Relaxed structures from a DFT study of interstitial H at the Σ3 (111)[1-10] symmetric tilt grain boundary in diamond-cubic Si

They can include metastable forms and reference structures, such as a clean host or a free molecule. Learned potentials proposed many of the starting structures, and made any amorphous part.

A periodic cell (HSi180, charge -1), relaxed in r2SCAN:
181
Lattice="11.549 0 0 5.7745 10.0017 0 0 0 31.4711" pbc="T T T"
Si 3.856 1.118 1.194
Si 7.706 1.116 1.19
Si 11.556 1.118 1.194
Si 5.781 4.451 1.194
Si 9.632 4.451 1.193
Si 13.481 4.452 1.194
Si 7.707 7.786 1.195
Si 11.556 7.786 1.194
Si 15.405 7.786 1.194
Si 1.932 0.006 1.982
Si 5.782 0.006 1.98
Si 9.631 0.006 1.98
Si 3.857 3.34 1.983
Si 7.706 3.336 1.977
Si 11.556 3.34 1.982
Si 5.781 6.673 1.981
Si 9.632 6.673 1.981
Si 13.481 6.673 1.983
Si 1.933 0.003 4.338
Si 5.783 0.002 4.336
Si 9.632 0.002 4.336
Si 3.858 3.337 4.339
Si 7.707 3.33 4.331
Si 11.557 3.336 4.339
Si 5.782 6.669 4.337
Si 9.632 6.669 4.337
Si 13.482 6.67 4.34
Si 1.933 2.224 5.125
Si 5.782 2.223 5.122
Si 9.633 2.223 5.122
Si 3.858 5.558 5.124
Si 7.707 5.55 5.11
Si 11.557 5.558 5.124
Si 5.781 8.893 5.12
Si 9.633 8.892 5.12
Si 13.481 8.893 5.123
Si 1.933 2.223 7.484
Si 5.782 2.22 7.48
Si 9.634 2.22 7.48
Si 7.707 5.539 7.462
Si 3.858 5.557 7.482
Si 11.556 5.556 7.482
Si 5.781 8.888 7.476
Si 9.633 8.887 7.476
Si 13.481 8.891 7.481
Si 7.707 7.759 8.232
Si 3.857 1.108 8.266
Si 7.708 1.112 8.267
Si 11.559 1.109 8.266
Si 5.782 4.442 8.264
Si 9.632 4.442 8.264
Si 13.482 4.446 8.267
Si 11.557 7.779 8.266
Si 15.406 7.779 8.266
Si 3.863 1.11 10.625
Si 7.708 1.117 10.625
Si 11.554 1.11 10.626
Si 5.781 4.442 10.622
Si 9.632 4.445 10.622
Si 13.482 4.455 10.624
Si 7.706 7.745 10.581
Si 11.557 7.78 10.624
Si 15.407 7.78 10.623
Si 7.709 9.961 11.334
Si 5.785 0.001 11.409
Si 9.63 0.002 11.408
Si 3.852 3.334 11.401
Si 7.706 3.337 11.417
Si 11.56 3.337 11.4
Si 5.781 6.666 11.402
Si 9.632 6.668 11.404
Si 13.481 6.676 11.412
Si 7.717 9.66 13.646
Si 5.789 0.016 13.763
Si 9.632 0.019 13.763
Si 7.703 3.346 13.776
Si 3.908 3.397 13.754
Si 11.499 3.399 13.752
Si 5.782 6.668 13.76
Si 9.631 6.665 13.762
Si 13.483 6.677 13.768
H 1.943 1.157 14.167
Si 5.781 2.232 14.568
Si 9.625 2.236 14.568
Si 3.864 5.586 14.559
Si 7.706 5.572 14.559
Si 11.553 5.585 14.559
Si 5.739 8.862 14.566
Si 9.683 8.855 14.568
Si 13.485 8.903 14.553
Si 1.923 2.704 14.717
Si 5.778 2.246 16.94
Si 9.632 2.246 16.94
Si 3.859 5.584 16.93
Si 7.706 5.581 16.933
Si 11.554 5.582 16.93
Si 5.787 8.913 16.933
Si 9.629 8.91 16.934
Si 13.482 8.91 16.927
Si 1.93 2.311 17.007
Si 1.935 0.04 17.693
Si 5.782 0.02 17.715
Si 9.632 0.02 17.715
Si 7.705 3.358 17.72
Si 5.785 6.693 17.723
Si 9.629 6.692 17.722
Si 13.481 6.688 17.716
Si 3.877 3.379 17.753
Si 11.534 3.378 17.753
Si 1.933 0.033 20.062
Si 5.781 0.021 20.073
Si 9.633 0.021 20.073
Si 3.869 3.366 20.102
Si 7.706 3.357 20.078
Si 11.544 3.367 20.101
Si 5.786 6.694 20.08
Si 9.628 6.694 20.078
Si 13.481 6.692 20.074
Si 3.859 1.136 20.86
Si 7.707 1.133 20.857
Si 11.556 1.135 20.859
Si 5.791 4.476 20.875
Si 9.622 4.476 20.875
Si 13.481 4.472 20.868
Si 7.707 7.813 20.858
Si 11.556 7.801 20.861
Si 15.407 7.801 20.861
Si 3.857 1.131 23.217
Si 7.706 1.131 23.216
Si 11.556 1.131 23.217
Si 5.786 4.47 23.229
Si 9.626 4.469 23.229
Si 13.481 4.468 23.224
Si 7.706 7.804 23.217
Si 11.556 7.8 23.219
Si 15.406 7.8 23.219
Si 1.932 2.243 24.003
Si 5.782 2.242 24.003
Si 9.631 2.243 24.003
Si 3.857 5.578 24.007
Si 7.706 5.583 24.013
Si 11.555 5.578 24.007
Si 5.781 8.912 24.005
Si 9.632 8.911 24.005
Si 13.481 8.91 24.004
Si 1.932 2.239 26.36
Si 5.782 2.238 26.361
Si 9.631 2.239 26.361
Si 3.857 5.574 26.364
Si 7.706 5.576 26.368
Si 11.556 5.574 26.364
Si 5.781 8.907 26.362
Si 9.631 8.907 26.362
Si 13.481 8.907 26.361
Si 1.932 0.016 27.146
Si 5.782 0.016 27.146
Si 9.631 0.016 27.146
Si 3.857 3.35 27.145
Si 11.556 3.35 27.145
Si 7.706 3.351 27.145
Si 5.781 6.685 27.15
Si 9.632 6.685 27.15
Si 13.481 6.684 27.147
Si 1.932 0.012 29.503
Si 5.781 0.011 29.502
Si 9.632 0.012 29.502
Si 3.857 3.346 29.502
Si 7.706 3.346 29.502
Si 11.556 3.346 29.502
Si 5.781 6.68 29.505
Si 9.632 6.68 29.505
Si 13.481 6.68 29.503
Si 3.857 1.123 30.29
Si 7.706 1.123 30.287
Si 11.556 1.123 30.29
Si 5.781 4.457 30.29
Si 9.632 4.457 30.29
Si 13.481 4.457 30.29
Si 7.707 7.792 30.292
Si 11.557 7.791 30.291
Si 15.405 7.791 30.291

A periodic cell (HSi180, charge -1), relaxed in r2SCAN:
181
Lattice="11.549 0 0 5.7745 10.0017 0 0 0 31.4711" pbc="T T T"
Si 3.835 1.104 1.268
Si 7.684 1.103 1.267
Si 11.534 1.103 1.267
Si 5.76 4.438 1.266
Si 9.61 4.436 1.262
Si 13.459 4.438 1.268
Si 7.684 7.772 1.262
Si 11.534 7.771 1.266
Si 15.383 7.771 1.267
Si 9.607 6.658 2.05
Si 3.835 3.326 2.059
Si 7.686 3.326 2.055
Si 11.534 3.326 2.057
Si 5.76 6.661 2.055
Si 13.458 6.66 2.059
Si 7.684 9.994 2.057
Si 11.534 9.993 2.059
Si 15.384 9.994 2.059
Si 3.835 3.326 4.414
Si 7.684 3.326 4.409
Si 11.534 3.325 4.413
Si 5.76 6.66 4.409
Si 9.6 6.655 4.402
Si 13.457 6.658 4.415
Si 7.683 9.994 4.413
Si 11.532 9.993 4.415
Si 15.383 9.993 4.415
Si 1.91 2.215 5.202
Si 5.762 2.216 5.199
Si 9.608 2.215 5.2
Si 7.68 5.546 5.203
Si 3.837 5.55 5.199
Si 11.524 5.55 5.191
Si 5.759 8.881 5.2
Si 9.606 8.873 5.191
Si 13.457 8.881 5.202
Si 11.519 5.548 7.546
Si 9.601 8.87 7.546
Si 1.913 2.216 7.56
Si 5.762 2.223 7.554
Si 9.608 2.216 7.558
Si 3.844 5.546 7.554
Si 7.664 5.537 7.562
Si 5.761 8.881 7.558
Si 13.458 8.882 7.56
Si 3.847 1.089 8.316
Si 7.683 1.105 8.343
Si 11.534 1.103 8.342
Si 9.596 4.439 8.347
Si 13.453 4.454 8.317
Si 7.679 7.759 8.347
Si 11.53 7.769 8.34
Si 15.384 7.769 8.343
Si 5.748 4.43 8.386
Si 3.855 1.043 10.658
Si 7.694 1.113 10.703
Si 11.552 1.114 10.699
Si 5.616 4.354 10.748
Si 9.583 4.422 10.707
Si 13.417 4.485 10.658
Si 7.658 7.756 10.707
Si 11.527 7.767 10.702
Si 15.396 7.775 10.703
Si 9.626 0.002 11.47
Si 7.63 3.345 11.462
Si 11.534 3.338 11.47
Si 5.749 6.603 11.462
Si 9.595 6.652 11.47
Si 13.46 6.678 11.467
Si 7.695 9.988 11.47
Si 11.551 9.986 11.467
Si 3.556 3.165 11.585
H 2.184 2.372 12.155
Si 1.925 0.005 13.825
Si 5.765 0.001 13.83
Si 9.623 0 13.83
Si 7.697 3.329 13.82
Si 11.553 3.333 13.825
Si 5.769 6.67 13.82
Si 9.615 6.663 13.829
Si 13.469 6.66 13.83
Si 3.87 3.347 13.895
Si 1.931 2.227 14.609
Si 5.788 2.223 14.635
Si 9.625 2.229 14.612
Si 3.857 5.569 14.635
Si 7.688 5.551 14.614
Si 11.538 5.551 14.617
Si 5.78 8.889 14.612
Si 9.614 8.885 14.617
Si 13.467 8.887 14.611
Si 1.908 2.214 16.988
Si 5.768 2.215 17.007
Si 9.616 2.22 16.991
Si 3.84 5.556 17.007
Si 7.689 5.551 16.992
Si 11.54 5.551 16.995
Si 5.768 8.886 16.991
Si 9.614 8.887 16.995
Si 13.465 8.886 16.991
Si 3.834 3.326 17.784
Si 7.692 3.33 17.787
Si 11.54 3.328 17.788
Si 5.766 6.665 17.787
Si 9.614 6.663 17.783
Si 13.462 6.666 17.789
Si 7.689 9.999 17.788
Si 11.54 9.994 17.789
Si 15.391 9.998 17.78
Si 3.841 3.329 20.139
Si 7.691 3.33 20.142
Si 11.537 3.33 20.142
Si 5.766 6.664 20.142
Si 9.614 6.662 20.14
Si 13.462 6.664 20.143
Si 7.689 9.994 20.142
Si 11.539 9.994 20.143
Si 15.389 9.997 20.137
Si 3.839 1.106 20.926
Si 7.69 1.106 20.926
Si 11.539 1.106 20.926
Si 5.765 4.44 20.927
Si 9.614 4.441 20.931
Si 13.464 4.44 20.926
Si 7.69 7.773 20.931
Si 11.537 7.773 20.931
Si 15.389 7.774 20.926
Si 3.839 1.105 23.283
Si 7.689 1.105 23.284
Si 11.537 1.105 23.283
Si 5.764 4.44 23.284
Si 9.613 4.44 23.287
Si 13.463 4.44 23.283
Si 7.689 7.773 23.287
Si 11.537 7.773 23.287
Si 15.388 7.774 23.284
Si 1.914 2.217 24.07
Si 5.763 2.217 24.071
Si 9.613 2.217 24.072
Si 3.838 5.551 24.071
Si 7.688 5.55 24.075
Si 11.538 5.55 24.074
Si 5.763 8.885 24.072
Si 9.613 8.885 24.074
Si 13.462 8.885 24.072
Si 1.913 2.216 26.427
Si 5.762 2.216 26.428
Si 9.612 2.216 26.429
Si 11.537 5.55 26.43
Si 3.837 5.55 26.428
Si 7.687 5.55 26.431
Si 5.762 8.884 26.429
Si 9.612 8.884 26.43
Si 13.462 8.884 26.429
Si 3.837 3.327 27.215
Si 7.687 3.327 27.216
Si 11.537 3.327 27.216
Si 5.761 6.661 27.216
Si 9.612 6.661 27.216
Si 13.462 6.661 27.216
Si 7.687 9.996 27.216
Si 11.537 9.996 27.216
Si 15.386 9.995 27.216
Si 3.836 3.327 29.571
Si 7.686 3.326 29.57
Si 11.537 3.326 29.57
Si 5.76 6.661 29.57
Si 9.611 6.661 29.57
Si 13.461 6.661 29.571
Si 7.686 9.996 29.57
Si 11.536 9.995 29.571
Si 15.385 9.995 29.571
Si 3.836 1.104 30.362
Si 7.686 1.104 30.362
Si 11.535 1.104 30.362
Si 5.761 4.438 30.361
Si 9.611 4.437 30.359
Si 13.46 4.438 30.362
Si 7.685 7.773 30.359
Si 11.536 7.772 30.361
Si 15.385 7.772 30.362

A periodic cell (HSi180, charge -1), relaxed in r2SCAN:
181
Lattice="11.549 0 0 5.7745 10.0017 0 0 0 31.4711" pbc="T T T"
Si 3.855 1.117 1.179
Si 7.704 1.117 1.178
Si 11.555 1.117 1.178
Si 5.779 4.452 1.178
Si 9.629 4.451 1.178
Si 13.48 4.452 1.178
Si 7.704 7.785 1.178
Si 11.554 7.785 1.178
Si 15.404 7.785 1.178
Si 1.93 0.006 1.97
Si 5.78 0.006 1.97
Si 9.63 0.006 1.969
Si 3.855 3.34 1.97
Si 7.704 3.34 1.968
Si 11.555 3.34 1.968
Si 5.78 6.674 1.97
Si 9.629 6.674 1.969
Si 13.479 6.674 1.97
Si 1.93 0.008 4.326
Si 5.78 0.008 4.326
Si 9.629 0.009 4.324
Si 3.855 3.342 4.325
Si 7.703 3.342 4.322
Si 11.555 3.342 4.322
Si 5.779 6.677 4.325
Si 9.629 6.676 4.325
Si 13.479 6.677 4.325
Si 1.93 2.231 5.113
Si 5.779 2.231 5.113
Si 9.629 2.233 5.106
Si 3.855 5.566 5.113
Si 7.704 5.564 5.11
Si 11.555 5.565 5.11
Si 5.779 8.9 5.114
Si 9.629 8.899 5.114
Si 13.48 8.9 5.114
Si 1.931 2.233 7.471
Si 5.779 2.233 7.471
Si 9.629 2.24 7.46
Si 3.855 5.568 7.471
Si 7.704 5.567 7.466
Si 11.554 5.567 7.466
Si 5.78 8.903 7.472
Si 9.629 8.899 7.471
Si 13.479 8.903 7.472
Si 3.855 1.121 8.26
Si 7.709 1.128 8.252
Si 11.55 1.128 8.252
Si 5.78 4.457 8.258
Si 9.629 4.46 8.256
Si 13.478 4.457 8.258
Si 7.704 7.787 8.257
Si 11.555 7.787 8.257
Si 15.404 7.791 8.259
Si 3.855 1.12 10.619
Si 7.709 1.133 10.607
Si 11.55 1.133 10.607
Si 5.781 4.457 10.616
Si 9.629 4.478 10.612
Si 13.477 4.457 10.616
Si 7.712 7.784 10.613
Si 11.546 7.784 10.613
Si 15.404 7.791 10.618
Si 1.917 0.007 11.383
Si 5.792 0.007 11.383
Si 9.629 0.015 11.397
Si 3.855 3.346 11.401
Si 7.713 3.356 11.4
Si 11.545 3.356 11.4
Si 5.783 6.681 11.401
Si 9.629 6.688 11.439
Si 13.476 6.681 11.401
Si 1.876 0.035 13.727
Si 5.833 0.036 13.728
Si 9.629 0.02 13.755
Si 3.854 3.33 13.757
Si 7.71 3.385 13.757
Si 11.548 3.385 13.757
Si 5.785 6.671 13.76
Si 13.473 6.671 13.76
Si 9.629 6.861 13.796
Si 1.911 2.244 14.526
Si 5.798 2.244 14.526
Si 9.629 2.251 14.529
Si 3.855 5.556 14.529
Si 7.754 5.614 14.522
Si 11.505 5.613 14.522
Si 5.766 8.897 14.531
Si 13.492 8.897 14.531
Si 9.63 9.234 14.677
H 3.855 0.764 15.403
Si 1.94 2.201 16.891
Si 5.77 2.2 16.891
Si 9.629 2.227 16.908
Si 3.855 5.549 16.906
Si 7.705 5.547 16.902
Si 11.553 5.548 16.902
Si 5.78 8.888 16.908
Si 13.479 8.888 16.908
Si 9.629 8.854 16.973
Si 9.629 0 17.691
Si 3.854 3.321 17.68
Si 7.691 3.322 17.688
Si 11.567 3.322 17.688
Si 9.629 6.63 17.725
Si 5.78 6.662 17.689
Si 13.477 6.662 17.689
Si 7.707 9.99 17.704
Si 11.551 9.99 17.704
Si 9.629 0 20.049
Si 3.855 3.329 20.039
Si 7.706 3.332 20.047
Si 11.552 3.332 20.047
Si 5.779 6.665 20.046
Si 13.479 6.665 20.046
Si 9.629 6.65 20.072
Si 7.697 10 20.056
Si 11.562 10 20.056
Si 3.855 1.107 20.832
Si 7.707 1.112 20.842
Si 11.551 1.112 20.842
Si 5.779 4.441 20.831
Si 13.48 4.441 20.831
Si 7.704 7.775 20.839
Si 11.555 7.775 20.839
Si 15.404 7.777 20.833
Si 9.629 4.433 20.853
Si 3.855 1.11 23.191
Si 7.707 1.111 23.198
Si 11.552 1.111 23.198
Si 5.779 4.443 23.19
Si 9.629 4.437 23.205
Si 13.48 4.443 23.19
Si 7.703 7.776 23.195
Si 11.555 7.776 23.195
Si 15.404 7.778 23.192
Si 1.93 2.221 23.981
Si 5.779 2.221 23.981
Si 9.629 2.218 23.994
Si 3.855 5.555 23.98
Si 7.704 5.554 23.983
Si 11.555 5.554 23.983
Si 5.779 8.889 23.983
Si 9.629 8.889 23.98
Si 13.479 8.889 23.983
Si 1.93 2.223 26.338
Si 5.779 2.223 26.338
Si 9.629 2.221 26.348
Si 3.855 5.557 26.338
Si 7.704 5.556 26.34
Si 11.555 5.556 26.34
Si 5.779 8.891 26.34
Si 9.629 8.891 26.337
Si 13.479 8.891 26.34
Si 1.93 0.001 27.126
Si 5.779 0.001 27.126
Si 3.855 3.335 27.126
Si 7.703 3.334 27.128
Si 11.555 3.334 27.128
Si 5.779 6.668 27.127
Si 9.629 6.668 27.125
Si 13.479 6.668 27.127
Si 15.404 10.001 27.131
Si 1.93 0.003 29.481
Si 5.78 0.003 29.481
Si 9.63 0.002 29.484
Si 3.855 3.337 29.482
Si 7.704 3.337 29.483
Si 11.555 3.337 29.483
Si 5.78 6.671 29.482
Si 9.63 6.671 29.481
Si 13.479 6.671 29.482
Si 3.855 1.115 30.273
Si 7.704 1.114 30.273
Si 11.555 1.114 30.273
Si 5.779 4.449 30.273
Si 9.629 4.449 30.273
Si 13.48 4.449 30.273
Si 7.705 7.782 30.273
Si 11.554 7.782 30.273
Si 15.404 7.781 30.274

A periodic cell (HSi180, charge -1), relaxed in r2SCAN:
181
Lattice="11.549 0 0 5.7745 10.0017 0 0 0 31.4711" pbc="T T T"
Si 4.009 1.036 1.184
Si 7.857 1.036 1.184
Si 11.708 1.036 1.184
Si 5.933 4.369 1.184
Si 9.783 4.37 1.184
Si 13.633 4.37 1.184
Si 7.859 7.703 1.184
Si 11.708 7.703 1.184
Si 15.557 7.703 1.183
Si 4.008 3.258 1.975
Si 7.858 3.258 1.976
Si 11.708 3.258 1.976
Si 5.934 6.591 1.973
Si 9.783 6.592 1.976
Si 13.633 6.592 1.975
Si 7.858 9.926 1.974
Si 11.707 9.926 1.975
Si 15.557 9.927 1.973
Si 4.006 3.256 4.331
Si 7.856 3.257 4.331
Si 11.706 3.257 4.332
Si 5.932 6.59 4.328
Si 9.781 6.591 4.332
Si 13.631 6.591 4.33
Si 7.856 9.925 4.329
Si 11.705 9.925 4.331
Si 15.555 9.926 4.327
Si 2.081 2.144 5.119
Si 5.931 2.145 5.119
Si 9.781 2.145 5.118
Si 4.007 5.479 5.115
Si 7.856 5.479 5.118
Si 11.706 5.479 5.119
Si 5.93 8.812 5.111
Si 9.78 8.813 5.119
Si 13.631 8.814 5.115
Si 2.078 2.143 7.477
Si 5.929 2.144 7.477
Si 9.779 2.144 7.476
Si 4.005 5.478 7.471
Si 7.855 5.477 7.476
Si 11.705 5.479 7.477
Si 5.924 8.808 7.466
Si 9.778 8.811 7.477
Si 13.629 8.812 7.471
Si 4.004 1.032 8.265
Si 7.854 1.032 8.263
Si 11.701 1.026 8.257
Si 5.929 4.367 8.263
Si 9.78 4.367 8.266
Si 13.631 4.367 8.263
Si 7.847 7.702 8.257
Si 11.706 7.702 8.263
Si 15.551 7.699 8.261
Si 4.004 1.032 10.624
Si 7.854 1.03 10.622
Si 11.697 1.023 10.613
Si 5.928 4.367 10.622
Si 9.781 4.367 10.624
Si 13.63 4.376 10.618
Si 7.843 7.698 10.613
Si 11.713 7.696 10.618
Si 15.535 7.689 10.618
Si 11.713 3.246 11.388
Si 4.001 3.256 11.407
Si 7.853 3.254 11.406
Si 5.915 6.591 11.406
Si 9.776 6.602 11.388
Si 13.621 6.584 11.445
Si 7.85 9.92 11.402
Si 11.704 9.919 11.407
Si 15.549 9.909 11.406
Si 11.709 3.196 13.733
Si 9.731 6.622 13.733
Si 4.008 3.264 13.765
Si 7.867 3.262 13.762
Si 13.471 6.497 13.802
Si 5.891 6.574 13.763
Si 7.846 9.918 13.761
Si 11.713 9.92 13.765
Si 15.521 9.897 13.763
Si 2.09 2.134 14.537
Si 5.939 2.148 14.534
Si 9.78 2.121 14.532
Si 3.94 5.497 14.528
Si 7.836 5.488 14.532
Si 13.613 8.745 14.528
Si 5.914 8.802 14.534
Si 9.776 8.825 14.537
Si 11.415 5.31 14.683
H 10.09 4.545 15.41
Si 2.091 2.15 16.914
Si 5.945 2.153 16.911
Si 9.803 2.168 16.896
Si 4.021 5.488 16.908
Si 7.888 5.485 16.896
Si 5.935 8.814 16.914
Si 9.79 8.818 16.914
Si 13.647 8.82 16.908
Si 11.745 5.501 16.979
Si 4.018 3.264 17.694
Si 7.874 3.266 17.685
Si 11.722 3.269 17.71
Si 5.955 6.588 17.694
Si 9.8 6.597 17.71
Si 13.671 6.613 17.731
Si 7.863 9.928 17.697
Si 11.719 9.93 17.694
Si 15.566 9.945 17.694
Si 7.868 3.263 20.044
Si 4.017 3.262 20.052
Si 11.718 3.254 20.061
Si 5.939 6.597 20.052
Si 9.786 6.602 20.061
Si 13.654 6.603 20.078
Si 7.863 9.928 20.055
Si 11.716 9.93 20.052
Si 15.565 9.927 20.052
Si 4.015 1.039 20.839
Si 7.867 1.041 20.837
Si 11.714 1.035 20.847
Si 5.943 4.373 20.837
Si 9.792 4.374 20.838
Si 13.642 4.373 20.844
Si 7.862 7.708 20.847
Si 11.716 7.708 20.844
Si 15.573 7.712 20.858
Si 4.015 1.039 23.197
Si 7.865 1.04 23.196
Si 11.715 1.036 23.204
Si 5.941 4.372 23.196
Si 9.789 4.373 23.196
Si 13.641 4.372 23.201
Si 7.863 7.708 23.204
Si 11.715 7.708 23.201
Si 15.57 7.71 23.211
Si 2.09 2.15 23.988
Si 5.94 2.15 23.985
Si 9.789 2.151 23.986
Si 4.017 5.484 23.988
Si 7.865 5.484 23.986
Si 11.714 5.484 23.985
Si 5.942 8.82 24
Si 9.789 8.819 23.988
Si 13.64 8.82 23.988
Si 2.089 2.149 26.346
Si 5.938 2.15 26.343
Si 9.787 2.15 26.344
Si 4.014 5.483 26.345
Si 7.863 5.483 26.344
Si 11.713 5.484 26.343
Si 9.788 8.818 26.346
Si 13.637 8.819 26.345
Si 5.94 8.818 26.353
Si 4.013 3.261 27.132
Si 7.862 3.261 27.132
Si 11.712 3.261 27.131
Si 5.938 6.594 27.134
Si 9.787 6.595 27.131
Si 13.637 6.595 27.131
Si 7.864 9.93 27.136
Si 11.712 9.929 27.133
Si 15.561 9.93 27.134
Si 4.011 3.26 29.488
Si 7.861 3.26 29.487
Si 11.71 3.26 29.487
Si 5.936 6.593 29.489
Si 9.786 6.594 29.487
Si 13.635 6.594 29.487
Si 7.862 9.928 29.49
Si 11.71 9.928 29.488
Si 15.56 9.928 29.489
Si 4.012 1.038 30.28
Si 7.86 1.038 30.279
Si 11.71 1.038 30.279
Si 5.936 4.37 30.279
Si 9.785 4.371 30.279
Si 13.635 4.371 30.278
Si 7.861 7.705 30.279
Si 11.71 7.705 30.278
Si 15.56 7.705 30.278

A periodic cell (HSi180, charge -1), relaxed in r2SCAN:
181
Lattice="11.549 0 0 5.7745 10.0017 0 0 0 31.4711" pbc="T T T"
Si 3.848 1.113 1.197
Si 7.698 1.113 1.196
Si 11.547 1.112 1.196
Si 5.773 4.447 1.196
Si 9.623 4.447 1.196
Si 13.473 4.447 1.196
Si 7.697 7.781 1.196
Si 11.548 7.781 1.196
Si 15.397 7.781 1.196
Si 1.923 0.001 1.988
Si 5.773 0.001 1.988
Si 9.622 0.001 1.987
Si 3.848 3.335 1.988
Si 7.698 3.335 1.987
Si 11.548 3.334 1.985
Si 5.772 6.669 1.987
Si 9.622 6.67 1.985
Si 13.473 6.669 1.986
Si 1.921 0 4.343
Si 5.771 0 4.344
Si 9.62 -0.001 4.343
Si 3.846 3.334 4.344
Si 7.696 3.334 4.342
Si 11.546 3.333 4.34
Si 5.77 6.668 4.343
Si 9.62 6.669 4.34
Si 13.47 6.668 4.342
Si 1.921 2.222 5.13
Si 5.771 2.223 5.131
Si 9.621 2.222 5.128
Si 3.845 5.557 5.131
Si 7.696 5.557 5.128
Si 11.544 5.556 5.124
Si 5.77 8.89 5.131
Si 9.62 8.89 5.13
Si 13.47 8.889 5.131
Si 1.919 2.221 7.488
Si 5.77 2.222 7.489
Si 9.619 2.221 7.484
Si 3.843 5.554 7.49
Si 7.694 5.556 7.484
Si 11.538 5.552 7.478
Si 5.768 8.889 7.489
Si 9.618 8.89 7.488
Si 13.467 8.889 7.49
Si 3.845 1.111 8.278
Si 7.696 1.111 8.275
Si 11.542 1.11 8.275
Si 5.771 4.446 8.275
Si 9.615 4.442 8.273
Si 13.461 4.445 8.27
Si 7.693 7.777 8.276
Si 11.541 7.771 8.27
Si 15.392 7.777 8.277
Si 3.845 1.111 10.636
Si 7.695 1.12 10.63
Si 11.541 1.111 10.634
Si 5.777 4.44 10.63
Si 9.599 4.433 10.63
Si 13.457 4.442 10.626
Si 7.693 7.776 10.634
Si 11.536 7.769 10.626
Si 15.392 7.777 10.636
Si 9.615 0 11.419
Si 3.841 3.345 11.4
Si 11.529 3.335 11.418
Si 5.768 6.663 11.419
Si 9.613 6.653 11.418
Si 13.464 6.664 11.415
Si 7.692 10 11.418
Si 11.553 9.991 11.4
Si 7.685 3.328 11.457
Si 3.795 3.366 13.745
Si 11.548 9.941 13.745
Si 1.931 0.006 13.774
Si 9.621 0.008 13.778
Si 7.535 3.241 13.814
Si 11.505 3.318 13.775
Si 9.586 6.641 13.775
Si 5.777 6.664 13.778
Si 13.46 6.662 13.773
Si 1.9 2.232 14.544
Si 9.553 2.241 14.54
Si 7.678 5.489 14.54
Si 11.528 5.546 14.547
Si 3.84 5.569 14.549
Si 5.777 8.894 14.546
Si 9.618 8.867 14.544
Si 13.478 8.879 14.549
Si 5.478 2.054 14.696
H 4.152 1.287 15.423
Si 1.952 2.229 16.909
Si 9.634 2.232 16.92
Si 3.855 5.562 16.926
Si 7.711 5.564 16.92
Si 11.548 5.558 16.926
Si 5.784 8.898 16.924
Si 9.642 8.914 16.908
Si 13.479 8.896 16.926
Si 5.809 2.245 16.992
Si 1.938 0.01 17.698
Si 5.786 0.012 17.723
Si 9.632 0.008 17.706
Si 3.864 3.341 17.722
Si 11.569 3.332 17.706
Si 7.735 3.357 17.743
Si 5.783 6.674 17.706
Si 9.631 6.689 17.706
Si 13.477 6.672 17.709
Si 1.932 0.007 20.057
Si 9.63 0.006 20.064
Si 3.851 3.345 20.074
Si 7.718 3.347 20.09
Si 11.553 3.341 20.065
Si 5.78 6.674 20.064
Si 9.63 6.671 20.064
Si 13.477 6.672 20.067
Si 11.558 10 20.074
Si 11.556 1.117 20.849
Si 7.706 7.786 20.849
Si 3.856 1.117 20.851
Si 7.707 1.117 20.857
Si 5.781 4.452 20.857
Si 9.638 4.455 20.871
Si 13.475 4.452 20.86
Si 11.553 7.78 20.86
Si 15.403 7.784 20.851
Si 3.854 1.116 23.209
Si 7.706 1.116 23.213
Si 11.554 1.116 23.208
Si 5.78 4.452 23.213
Si 9.635 4.454 23.223
Si 13.477 4.452 23.216
Si 7.704 7.785 23.208
Si 11.554 7.782 23.216
Si 15.403 7.784 23.21
Si 1.929 2.227 23.999
Si 5.779 2.228 23.997
Si 9.631 2.228 24.001
Si 3.854 5.562 24.001
Si 7.705 5.563 24.001
Si 11.556 5.563 24.012
Si 5.779 8.895 23.997
Si 9.628 8.896 23.999
Si 13.479 8.895 24.001
Si 1.928 2.226 26.356
Si 5.778 2.227 26.355
Si 9.628 2.226 26.358
Si 3.853 5.561 26.358
Si 7.703 5.562 26.358
Si 11.554 5.562 26.366
Si 5.778 8.894 26.356
Si 9.627 8.895 26.356
Si 13.477 8.894 26.358
Si 1.927 0.004 27.144
Si 5.777 0.004 27.144
Si 9.627 0.004 27.145
Si 3.853 3.338 27.144
Si 7.702 3.338 27.143
Si 11.553 3.337 27.146
Si 5.777 6.672 27.145
Si 9.627 6.673 27.146
Si 13.478 6.673 27.148
Si 1.926 0.003 29.499
Si 5.776 0.003 29.499
Si 9.626 0.003 29.5
Si 3.851 3.337 29.499
Si 7.701 3.337 29.499
Si 11.551 3.336 29.501
Si 5.776 6.671 29.5
Si 9.625 6.671 29.501
Si 13.476 6.671 29.502
Si 3.851 1.114 30.291
Si 7.7 1.114 30.291
Si 11.55 1.113 30.291
Si 5.775 4.448 30.291
Si 9.625 4.448 30.291
Si 13.475 4.448 30.291
Si 7.7 7.782 30.291
Si 11.55 7.782 30.291
Si 15.4 7.782 30.292
